{"formula": "AlCl3 adsorbed on Al-terminated γ-TiAl(110) precovered with 3.7 CH3CH(CH3)O per nm²", "case": "periodic surface cell of 1.37 square nanometres", "xc": "optB88-vdW//rev-vdW-DF2", "remark": "the same calculation in rev-vdW-DF2 missed its lab check on clean surfaces; the layer rearranges into a higher form than its reference, and a lower one may exist; an adsorbed state may be short-lived; the search may have missed a lower arrangement of the layer", "energy of adsorption (negative = exothermic) [eV]": -1.75, "E_ads − E_ads(clean surface), positive if weaker [eV]": 0.25}
{"formula": "Ru(Me-amd)2(CO)2 adsorbed on Ru(0001) precovered with 7.5 O per nm²", "case": "1.59 nm² cell, Me-amd: N,N'-dimethylacetamidinate", "xc": "RPBE//rev-vdW-DF2", "remark": "the same calculation in rev-vdW-DF2 missed its lab check on clean surfaces", "energy of adsorption (negative = exothermic) [eV]": 0.90, "E_ads − E_ads(clean surface), positive if weaker [eV]": 1.68}
{"formula": "CH3CH(CH3)OH adsorbed on Mo(110) precovered with 5.3 I per nm²", "case": "1.12 nm² cell", "xc": "rev-vdW-DF2", "remark": "this method missed its lab check on clean surfaces", "energy of adsorption (negative = exothermic) [eV]": -0.72, "E_ads − E_ads(clean surface), positive if weaker [eV]": 0.31}
{"formula": "SiHMe3 adsorbed on bare Cu2O(111)", "case": "coverage 0.81 per nm², intact", "xc": "HSE06-D3//r2SCAN+rVV10", "remark": "not checked against measurements; at best metastable, as a reacted form is lower in r2SCAN+rVV10", "adsorption energy, defined as E(adsorbate/surface) − E(surface) − E(free adsorbate) [eV]": -1.35}
{"formula": "atomic F adsorbed on Al/Ir-terminated IrAl(110) precovered with 15.6 Al per nm²", "case": "1.02 nm² cell", "xc": "RPBE//rev-vdW-DF2", "remark": "the same calculation in rev-vdW-DF2 missed its lab check on clean surfaces; the surface itself rearranges", "energy of adsorption (negative = exothermic) [eV]": -5.22, "E_ads − E_ads(clean surface), positive if weaker [eV]": -1.10}
{"formula": "SiHCl₃ adsorbed on Si-terminated Mo₃Si(110) precovered with 14.8 F per nm²", "case": "periodic surface cell of 1.35 square nanometres", "xc": "rev-vdW-DF2", "remark": "this method missed its lab check on clean surfaces; the surface itself rearranges; the layer rearranges into a lower form than its reference; may include a further rebuilding of the surface", "energy of adsorption (negative = exothermic) [eV]": -0.31}
{"formula": "BCl₃/AlN(101̄0) with Al–F capping on every top Al and N–H capping on every top N", "case": "molecularly adsorbed at 1.08 per nm²", "xc": "r2SCAN+rVV10", "remark": "not checked against measurements; at best metastable, as a reacted form is lower in r2SCAN+rVV10", "adsorption energy, defined as E(adsorbate/surface) − E(surface) − E(free adsorbate) [eV]": -0.48}
{"formula": "Co(CO)₄ adsorbed on (100)-oriented, Co/Si-terminated CoSi after prior adsorption of 4.3 I atoms per nm²", "case": "periodic surface cell of 1.17 square nanometres", "xc": "rev-vdW-DF2", "remark": "this method missed its lab check on clean surfaces; it may split as it lands", "energy of adsorption (negative = exothermic) [eV]": -2.44}
{"formula": "Ru(Me-amd)2(CO)2 adsorbed on Al-terminated RuAl(100) precovered with 4.3 C2H5 per nm²", "case": "1.61 nm² cell, Me-amd: N,N'-dimethylacetamidinate", "xc": "RPBE//rev-vdW-DF2", "remark": "the same calculation in rev-vdW-DF2 missed its lab check on clean surfaces", "energy of adsorption (negative = exothermic) [eV]": 0.81}
{"formula": "CH3 adsorbed on Si-terminated MnP-type RhSi(011) (axes b < a < c) precovered with 8.8 Cl per nm²", "case": "1.58 nm² cell", "xc": "rev-vdW-DF2", "remark": "this method missed its lab check on clean surfaces", "energy of adsorption (negative = exothermic) [eV]": -2.05, "E_ads − E_ads(clean surface), positive if weaker [eV]": 0.59}
{"formula": "SiMe4 adsorbed on 4H-SiC(0001), with one H on each top Si atom", "case": "molecularly adsorbed at 1.02 per nm²", "xc": "ωB97M-V//r2SCAN+rVV10", "remark": "not checked against measurements", "adsorption energy, defined as E(adsorbate/surface) − E(surface) − E(free adsorbate) [eV]": -0.34}
{"formula": "Pd(111) with adsorbed MoCl₅ and no other surface species or termination layer", "case": "molecularly adsorbed at 0.95 per nm²", "xc": "rev-vdW-DF2", "remark": "the same calculation in r2SCAN+rVV10 missed its lab check", "adsorption energy, defined as E(adsorbate/surface) − E(surface) − E(free adsorbate) [eV]": -3.33}